When Nb5Si in Cmmm is calculated with r2SCAN+SOC, the calculated band-gap energy is 0.0 eV. When ordered In₀.₂₅Ga₀.₇₅As₀.₅Sb₀.₅ in Amm2 (at 6 GPa) is calculated with B3LYP+SOC (remark: doubtful: the k-mesh, or the interpolation on it, may be too coarse), the calculated band-gap energy is 0.5 eV. When AgGa₂SbTe₂ in I-4m2 is calculated with rMGGAC, the calculated band-gap energy is 0.6 eV. When Ba₄PBiO in I4mm ([100], [001] shear strain component = +1.5%) is calculated with DFT-PBEsol, the calculated band-gap energy is 0.5 eV.